Simulation summary

Crystal; Space group; Case; Method; Remark; Result
Si(100)(2×1) with 0.5 ML OH and 0.5 ML H paired on each dimer, with OH confined to one side of the row; -; "Sn atom (in C6H18N3Sn; bonded to 3 N, and to O of the surface) of the adsorbed product of the step O-H* + Sn(NMe2)4 → O-Sn(NMe2)3* + HNMe2, adsorbed at an areal density of 0.85/nm²"; PBEsol ΔSCF on r2SCAN+rVV10 geometries; "not checked against measurements; the surface is metastable, as it has a lower form; the product may have lower forms; less sure, as electrons probably drifted into a level that the hole pulls down"; chemical shift of the Sn 3d5/2 binding energy relative to Sn bonded to 4 N in gaseous Sn(NMe2)4 -0.12 eV
the gas-phase dissociation AlMe3(PMe3) → AlMe3 + PMe3; -; -; CCSD(T)//ωB97X-D3(BJ); not checked against measurements; bond dissociation energy at 0 K 0.92 eV
a 3-layer stack of α-In2Se3-type In2S3 (fourfold side down) in AbBcA BaAcB AbBcA stacking; -; sites lettered from the bottom, anions in capitals; LDA; not checked against measurements; fixed lattice constant (a = a_monolayer) 3.824 Å
Hf diffusion in bulk fcc Cu; -; -; PBEsol; the same calculation in r2SCAN missed its lab check; diffusion activation energy Q, including any defect formation 1.75 eV
gaseous CHCl3; -; name: trichloromethane; binary-encounter-Bethe (BEB) theory on G0W0 levels//ωB97X-D3(BJ); not checked against measurements; electron kinetic energy at the ionisation cross-section peak (E_peak) 70 eV
reaction AlH(CH3)2* → AlH(CH3)* + CH3* on Al-terminated γ-TiAl(110) precovered with 3.7 CH3CH(CH3)O per nm²; -; surface cell area 1.37 nm²; harmonic transition-state theory on RPBE//rev-vdW-DF2; "the layer rearranges into a higher form than its reference, and a lower one may exist; the search may have missed a lower arrangement of the layer; the barrier may be far too high, as the top wasn't joined to the reactant; any barrier to entering the layer is left out; no saddle, as the path falls straight to the products; further bonds break past the saddle"; log₁₀ of the reaction probability per gas-surface collision at 300 °C, without blocking by the layer -13.4
gaseous Co(CO)2(NO)(OH2); -; name: aquadicarbonyl(nitrosyl)cobalt; ωB97M-V//ωB97X-D3(BJ); "not checked against measurements; unsure, as CCSD(T) disagrees; spin-contaminated"; "adiabatic IP 6.70 eV; VDE of the anionic complex of weakly interacting fragments 2.38 eV"
Ru2Si; Pnma; suspended 0.79 nm diameter [010]-oriented nanowire, 15 atoms/cell, cell formula Ru10Si5, 300 K, I ∥ wire axis; PBEsol on rescaled r2SCAN geometries; "not checked against measurements; functionals differ widely on its moments"; "conductance in the ballistic limit (Fermi energy shifted by -0.2 eV) 4.24 G₀; conductance in the ballistic limit (Fermi energy shifted by -0.1 eV) 3.96 G₀; conductance in the ballistic limit (Fermi energy shifted by +0.1 eV) 3.42 G₀; conductance in the ballistic limit (Fermi energy shifted by +0.2 eV) 3.19 G₀"
subsurface interstitial O under the Al/Ru-terminated RuAl(110) surface; -; the most weakly bound atom of an adsorbed layer of 10.5 O atoms/nm² (8 per cell), with the others left on the surface, most stable site up to 2.15 Å deep; RPBE on rescaled rev-vdW-DF2 geometries; the same calculation in rev-vdW-DF2 missed its lab check on pure metals; E_rel with respect to O_ads 1.03 eV
HfO2; Pca21; C on O's site next to Zr on Hf's site, charge -1, spin 1/2, on the O site with 4 Hf at a mean 2.18 Å, about C1 symmetry, nucleus: Hf with 6 O at 2.08 to 2.31 Å and 1 C at 2.22 Å, 2.22 Å from the atom with the most spin; HSE06; "this charge is never the stable one; the electron may be partly the host's own; the isotropic part lacks core polarization"; "isotropic component of the ¹⁷⁷Hf hyperfine tensor 81.8 MHz; ¹⁷⁷Hf anisotropic hyperfine parameter b (A∥ = a + 2b) 11.7 MHz"
clean (111) surface of iridium; -; band of the antisymmetric C-H stretch of CH3 bonded to Ir (2 modes per cell) at the reacting site after the step GaMe3 → GaMe2* + Me*, cell area 1.0 nm²; rev-vdW-DF2; "not checked against measurements; the product may have lower forms"; out-of-plane IR intensity per cell 0.0 km/mol
H interstitial near the Ge(001) interface with Al2O3; -; 5.8 Å into the amorphous Al2O3 from interface 2, the lower (001) face of Ge against Al2O3, bonded to 1 O at charge +1, bonded to 2 Al at charge -1, Fermi level at the VBM of Ge, against H2 molecules; HISS; "one site in one model; its depth differs with its charge; not checked against measurements"; defect formation energy E_f for q = -1 2.53 eV
first intermediate in the aqueous cleavage of the Si-Si bond of Si(SiH3)F2-SiH3 (a cluster model of silicon) by OH⁻; -; "6 further explicit waters, etchant at 1 mol/L, associative path; at this point: adduct"; ωB97M-V/SMD//B3LYP-D4; -; "Wiberg index of the scissile Si–Si bond to the leaving group 0.91; IAO net charge q(Si) of the central atom 1.17 e; IAO-derived partial atomic charge on the Si being displaced 0.31 e; Si-O Wiberg bond order (new bond) 0.70"
tetragonal SrTiO3(001) with TiO2 termination, initially bare, after uptake of 5.0 HF/nm²; -; reaction HF(g) → HF(surface, split or whole), 1.21 nm² surface cell; HSE06//r2SCAN+rVV10; "not checked against measurements; a rebuilt layer, which a real surface needn't reach"; "integral reaction energy at this coverage, averaged from zero coverage -1.79 eV; mean energy change of the reaction on going from 2.5 nm⁻² to this coverage -1.76 eV"
gaseous RuH2Cl; -; name: chlorodihydridoruthenium; G0W0@ωB97X-D3(BJ)//ωB97X-D3(BJ); "not checked against measurements; a species has a lower, rearranged form"; "binding energy of occupied level 1, counted from the highest, with levels of like energy grouped 8.7 eV; binding energy of occupied level 2, counted from the highest, with levels of like energy grouped 9.1 eV; binding energy of occupied level 3, counted from the highest, with levels of like energy grouped 9.2 eV; binding energy of occupied level 4, counted from the highest, with levels of like energy grouped 9.6 eV; binding energy of occupied level 5, counted from the highest, with levels of like energy grouped 9.7 eV; binding energy of occupied level 6, counted from the highest, with levels of like energy grouped 11.4 eV"
zinc-blende GaAs; F-43m; S on As's site next to a vacancy of Ga, charge -2, C3v symmetry, local vibrational mode: the only one, 2-fold degenerate; r2SCAN; may lie within the host's longitudinal optical band; "vibrational frequency in the harmonic approximation 298 cm^-1; harmonic mode frequency ω (64-site supercell, Brillouin zone sampled at one point) 300 cm^-1; harmonic frequency with ³⁴S substituted for the defect's ³²S 292 cm^-1"
OOH on O/Mo(110) at an O precoverage of 10.7 atoms/nm²; -; surface cell area 1.12 nm²; rev-vdW-DF2; "a bond is so stretched that an adsorbate may be little more than its pieces; a pose with a barely broken bond is lower; includes a transfer of charge that depends on the cell, and is probably overstated; an adsorbed state may be short-lived; the layer has a lower arrangement that the search missed"; "minimum bond length from adsorbed-species oxygen to surface molybdenum 2.07 Å; O-H bond length of the adsorbed species 0.98 Å"
amorphous In-Ga-Zn oxide (In:Ga:Zn = 1:2:1); -; "Zn atom (bonded to 5 O; 3.85 Å from the defect) at interstitial H (charge +1; as a hydroxyl; nearest metals Ga at 2.4 Å, Ga at 2.5 Å, Zn at 2.9 Å, In at 3.1 Å and Ga at 3.2 Å)"; r2SCAN; "such values missed their lab check; a learned potential made the glass"; "⁶⁷Zn quadrupole coupling C_Q (eQV_zz/h) -13.1 MHz; η (EFG) 0.69"
gas-phase protolysis Cu(dmap)2 + HN(CH3)2 → Cu(N(CH3)2)(dmap) + Hdmap; -; Hdmap: 1-dimethylamino-2-propanol, dmap: 1-dimethylamino-2-propoxide; PBE0-D3(BJ)//ωB97X-D3(BJ); the same calculation in ωB97M-V missed its lab check on transition metals' reaction enthalpies; H(products) − H(reactants) at 298 K 87.2 kJ/mol
gas-phase dissociative electron attachment e⁻ + CoCp(NCMe) → Co(NCMe) + Cp⁻; -; NCMe: acetonitrile; PBE0-D3(BJ)//ωB97X-D3(BJ); "not checked against measurements; a ground state's spin is unsure"; 0 K thermochemical threshold energy 2.05 eV
rutile (titania); -; Pt substitutional on Ti, charge -1, spin 1/2, about D2h symmetry, nucleus: Pt with 6 O at 2.02 to 2.08 Å, part of the defect and with the most spin; HSE06; -; "local spin population from Voronoi analysis 0.457 electrons; integrated s spin density inside the atomic PAW sphere 0.005 electrons; net p-electron spin within the atom's projector augmented-wave sphere 0.001 electrons; integrated d spin density inside the atomic PAW sphere 0.462 electrons"
MgZnO2; Pmc21; interstitial Pd, an ordered alloy; r2SCAN; "the spin is unsure; a lower state may be missing"; "number of unpaired electrons per defect of charge +3 1; number of unpaired electrons per defect of charge +1 1; number of unpaired electrons per defect of charge 0 0.0; local magnetic moment on the Pd atom in charge state +3, within its PAW sphere 0.54 μ_B; local magnetic moment on the Pd atom in charge state +1, within its PAW sphere 0.64 μ_B"
m-zirconium dioxide; -; As substitutional on O, O site type: 3 × Zr at mean 2.09 Å, spin polarization 1 μB at q = +6 and 0 μB at q = +5, metastable minimum used for q = +5; r2SCAN; "it has rearranged away from the named sites; one charge is never the lowest (negative U); an unsure charge correction; from an extrapolated curve; such values missed their lab check"; "Franck–Condon energy EFC in final charge state +6, from the ground-state geometry of initial charge state +5 1.16 eV; electron–phonon coupling strength (Huang–Rhys factor) in charge state +6, from the geometry of charge state +5 38"
gas-phase protolysis Ru(CH2CHCH2)2(cod) + HI → Ru(CH2CHCH2)(cod)I + CH3CHCH2; -; cod: 1,5-cyclooctadiene; PW6B95-D3(BJ)//ωB97X-D3(BJ); the same calculation in ωB97M-V missed its lab check on transition metals' reaction enthalpies; H(products) − H(reactants) at 298 K -40.2 kJ/mol